First-principles data

CaPbTe2 (space group P4/mmm), neutral tellurium vacancy (next to 4 Ca and 2 Pb), calculated in a cell of 32 atoms by PBE => mean outward displacement of first-shell atoms from the defect site 0.019 angstrom, displacement d_max of the most displaced host atom 0.159 angstrom
Li2ScAg2 (space group C2/m), neutral Li-on-Ag antisite, 30-atom cell by PBEsol => mean outward displacement of first-shell atoms from the defect site 0.025 angstrom, displacement d_max of the most displaced host atom 0.152 angstrom
Hf2CSn MAX phase, neutral tin-on-hafnium antisite defect, calculated in a cell of 32 atoms by r2SCAN => mean outward displacement of first-shell atoms from the defect site 0.077 angstrom, displacement d_max of the most displaced host atom 0.086 angstrom
InGa2PAs2 (space group Imm2), neutral gallium-on-phosphorus antisite defect, calculated in a cell of 30 atoms by PBEsol => mean outward displacement of first-shell atoms from the defect site 0.043 angstrom, displacement d_max of the most displaced host atom 0.114 angstrom
Ca4In4SbAs3 (space group R3m), neutral calcium vacancy (site 2 of 2), calculated in a cell of 24 atoms by PBEsol => mean outward displacement of first-shell atoms from the defect site 0.019 angstrom, displacement d_max of the most displaced host atom 0.194 angstrom
InGaAl2P4 (space group P3m1), neutral phosphorus vacancy (next to 3 Al and 1 Ga), calculated in a cell of 32 atoms by PBEsol => mean outward displacement of first-shell atoms from the defect site -0.126 angstrom, displacement d_max of the most displaced host atom 0.456 angstrom
RuMo3Si8 (space group Cmmm), neutral silicon vacancy (next to 3 Mo, 1 Ru and 4 Si), calculated in a cell of 24 atoms by PBEsol => mean outward displacement of first-shell atoms from the defect site -0.011 angstrom, displacement d_max of the most displaced host atom 0.156 angstrom
GeSSe (space group P-3m1), neutral selenium vacancy, calculated in a cell of 54 atoms by r²SCAN+D3(BJ) => mean outward displacement of first-shell atoms from the defect site 0.232 angstrom, displacement d_max of the most displaced host atom 0.232 angstrom
Al2Cu (space group Cmcm), neutral Al vacancy (next to 6 Al and 6 Cu), 36-atom cell by PBEsol => mean outward displacement of first-shell atoms from the defect site -0.083 angstrom, displacement d_max of the most displaced host atom 0.625 angstrom
Sc2BC2 (space group I4/mmm), neutral boron-on-carbon antisite defect, biaxial ε_∥ = -0.75% on (001), 25 atoms/cell by PBEsol => mean outward displacement of first-shell atoms from the defect site 0.122 angstrom, displacement d_max of the most displaced host atom 0.122 angstrom
Heusler FeCo2Si, neutral silicon-on-iron antisite defect, calculated in a cell of 32 atoms by PBEsol => mean outward displacement of first-shell atoms from the defect site -0.049 angstrom, displacement d_max of the most displaced host atom 0.049 angstrom
W2MoCrN4 (space group P3m1), neutral molybdenum vacancy, calculated in a cell of 32 atoms by PBE (remark: doubtful) => mean outward displacement of first-shell atoms from the defect site 0.019 angstrom, displacement d_max of the most displaced host atom 0.182 angstrom